{"formula": "orthorhombic ZnNiRuY₂", "sg": "Imm2, orthorhombic", "case": "-1% biaxial strain in the (001) plane", "xc": "GGA-PBEsol", "DOS within ~0.2 eV of EF [states/eV per atom]": 0.640, "energy difference ΔE with respect to the unstrained lattice [meV per atom]": 1.760, "⟨σ∥⟩ (tension positive) [GPa]": -1.667}
{"formula": "trigonal TiZrSe₃Te", "sg": "P3m1, trigonal", "xc": "HISS", "DOS within ~0.2 eV of EF [states/eV per atom]": 0.093}
{"formula": "δ-Al3Ni2", "sg": "P-3m1", "xc": "vdW-DF2", "DOS within ~0.2 eV of EF [states/eV per atom]": 0.271}
{"formula": "Co4HfNbSi4", "sg": "Cmmm", "case": "+2.4% uniaxial strain along [100], other dimensions held", "xc": "HSE", "DOS within ~0.2 eV of EF [states/eV per atom]": 0.310, "energy difference ΔE with respect to the unstrained lattice [meV per atom]": 9.315, "uniaxial stress (+ tensile, − compressive) [GPa]": 9.419}
{"formula": "hexagonal IrRu", "sg": "P6̄m2, hexagonal", "xc": "LAK", "DOS within ~0.2 eV of EF [states/eV per atom]": 0.912, "average vF [10⁵ m/s]": 5.465, "ħω_p (directional average) [eV]": 8.009, "unscreened plasma energy in the basal plane [eV]": 8.043, "Drude ħω_p (c-axis component) [eV]": 7.939, "direction-averaged ρλ [10⁻¹⁶ Ω m²]": 5.088}
{"formula": "orthorhombic CuIr₂Sc₃", "sg": "Cmmm, orthorhombic", "xc": "vdW-DF-cx", "DOS within ~0.2 eV of EF [states/eV per atom]": 0.541}
{"formula": "PtCdAg2", "sg": "P4mm", "xc": "PBEsol+SOC", "DOS within ~0.2 eV of EF [states/eV per atom]": 0.297, "average vF [10⁵ m/s]": 9.519}
{"formula": "orthorhombic MoTi₃", "sg": "Cmcm, orthorhombic", "xc": "r²SCAN", "DOS within ~0.2 eV of EF [states/eV per atom]": 1.321}
{"formula": "hexagonal AlNiMo", "sg": "P6̄m2, hexagonal", "xc": "r²SCAN", "DOS within ~0.2 eV of EF [states/eV per atom]": 0.919, "average vF [10⁵ m/s]": 2.551, "DOS spin polarization near EF [%]": 38.69, "maximum site-projected spin moment [μ_B]": 0.491}
{"formula": "W2N", "sg": "R-3m", "case": "at 8 GPa", "xc": "GGA-PBEsol", "DOS within ~0.2 eV of EF [states/eV per atom]": 0.536, "average vF [10⁵ m/s]": 4.166}
{"formula": "tetragonal AgNi₃Co₂", "sg": "P4/mmm, tetragonal", "case": "-0.75% biaxial strain in the (001) plane", "xc": "LDA", "DOS within ~0.2 eV of EF [states/eV per atom]": 1.038, "DOS spin polarization near EF [%]": -72.04, "maximum site-projected spin moment [μ_B]": 1.791}
{"formula": "CrGe", "sg": "P213", "xc": "HSE", "DOS within ~0.2 eV of EF [states/eV per atom]": 0.557, "DOS spin polarization near EF [%]": -31.97, "maximum site-projected spin moment [μ_B]": 3.564}